[r2SCAN meta-GGA] barium scandium iridium oxide (Ba₃ScIr₂O₉) in P3̄m1: site moments (Ir) = 0.65 μB
[r2SCAN meta-GGA] Pd₃Pt₅ intermetallic in P4/mmm: elastic constant (C11) = 349 GPa, elastic constant (C12) = 160 GPa, elastic constant (C13) = 199 GPa, elastic constant (C33) = 279 GPa, elastic constant (C44) = 75.0 GPa, elastic constant (C66) = 40.2 GPa
[r2SCAN meta-GGA] NiAgAs2 in P-3m1: nearest neighbours (Ni–As) = 2.41 Å, nearest neighbours (Ni–Ag) = 2.74 Å
[r2SCAN meta-GGA] Cu₆Ag intermetallic in I4/mmm: interband ε2 (0.5 eV) = 21, interband ε2 (0.75 eV) = 5.0, interband ε2 (1 eV) = 1.9, interband ε2 (1.25 eV) = 0.95, interband ε2 (1.5 eV) = 0.63, interband ε2 (2 eV) = 6.8
[r2SCAN+rVV10] yttrium bismuth arsenide (Y₄BiAs₃) in P6₃/mmc (remark: metallic, and in good metals electrons carry most of the heat): bulk over shear modulus = 1.56, longitudinal sound speed = 4.77 km/s, transverse sound speed = 2.80 km/s, mean sound speed = 3.11 km/s, Debye temperature = 312 K, minimum lattice thermal conductivity = 0.66 W/(m K)
[r2SCAN+U] magnesium iron titanium oxide (MgFeTiO₄) in P4₁: field gradient Vzz (Mg) = 0.36 ×10²¹ V/m², field gradient's asymmetry (Mg) = 0.57, quadrupole coupling size (Mg) = 1.74 MHz, highest NQR line (Mg) = 0.493 MHz, field gradient Vzz (Fe) = 16.8 ×10²¹ V/m², field gradient's asymmetry (Fe) = 0.45
[r2SCAN meta-GGA] CaAg₂Ga intermetallic in R3̄m: interband ε2 (0.5 eV) = 50, interband ε2 (0.75 eV) = 65, interband ε2 (1 eV) = 25, interband ε2 (1.25 eV) = 13, interband ε2 (1.5 eV) = 7.8, interband ε2 (2 eV) = 4.1
[r2SCAN meta-GGA] palladium ruthenium oxide (PdRuO₄) in Cmmm: unscreened plasma energy of free electrons = 2.17 eV, least unscreened plasma energy over polarisations = 1.91 eV, lowest plasmon = 8.47 eV, sunlight absorbed by an opaque piece = 57 %, daylight through a 10 nm film = 28 %, width of hyperbolic range = 0.01 eV